When Hf(0001) on Sr-ended orthorhombic perovskite-structured SrHfO₃(101) is calculated with r2SCAN+rVV10 (remark: this method failed a lab check: a work of adhesion's change between two substrates), the work of separation is 1.39 J m-2, the effective work of adhesion min(W_sep, 2γ_metal) is 1.39 J m-2 and the equilibrium wetting angle θeq is 111 degrees. We ran r2SCAN+rVV10 on Fm-3m LaS(100) on Fm-3m Co(110), fit 2 and found that its work of separation is 2.04 J m-2, its shortest interfacial contact distance is 2.43 Å and its work function difference (LaS minus Co) is -2.56 eV. We ran r2SCAN+rVV10 on cubic YB₆(111) on top of hexagonal ZnO(11-20) (remark: this method failed a lab check: work of separation) and found that its work of separation is 1.56 J m-2. We ran r2SCAN+rVV10 on cubic LaSn₃(110) on top of rock-salt LiF(100) (remark: this method failed a lab check: work of separation) and found that its work of separation is 0.353 J m-2. When P-3m1 SnS2(0001) on F-43m AlP(110) is calculated with r2SCAN+rVV10, the work of separation is 0.151 J m-2, the shortest interfacial contact distance is 2.14 Å and the interfacial dipole energy is 0.357 eV. When tetragonal TiSb₂(110) on top of monoclinic SrSiO₃(10-1) is calculated with r2SCAN+rVV10 (remark: this method failed a lab check: work of separation), the work of separation is 0.842 J m-2. We ran r2SCAN+rVV10 on tetragonal SnO(001) on top of orthorhombic Ta₃I₇(001) and found that its work of separation is 0.165 J m-2, its shortest interfacial contact distance is 3.93 Å and its interfacial dipole energy is -0.589 eV. We ran r2SCAN+rVV10 on TiO₂(100) (P4₂/mnm) on top of P-AuBr(001) and found that its work of separation is 0.182 J m-2, its shortest interfacial contact distance is 3.14 Å and its interfacial dipole energy is 0.103 eV. We ran r2SCAN+rVV10 on cubic LuS(100) on top of cubic ZnS(100) (remark: this method failed a lab check: work of separation) and found that its work of separation is 1.24 J m-2. We ran r2SCAN+rVV10 on cubic NaBr(100) on top of cubic CuI(100) and found that its work of separation is 0.276 J m-2, its shortest interfacial contact distance is 2.47 Å and its interfacial dipole energy is -1.46 eV. When orthorhombic YAlO₃(100) on top of antiperovskite Sr₃BiN(110) is calculated with r2SCAN+rVV10, the work of separation is 0.942 J m-2, the shortest interfacial contact distance is 2.47 Å and the interfacial dipole energy is 0.921 eV. When hexagonal C(0001) on top of tetragonal GeO₂(100) is calculated with r2SCAN+rVV10 (remark: this method failed a lab check: work of separation), the work of separation is 0.315 J m-2.